- monoclinic FeO6V2 (C2/c): r2SCAN+U, with HSE06's ε∞ highest vibration at Γ, with the longitudinal shift 1011 cm⁻¹, largest principal refractive index 2.11
- orthorhombic MoN4Zn3 (Pmn2_1): r²SCAN density 5.97 g/cm³, energy above competing phases -128 meV/atom, cohesive energy 4.01 eV/atom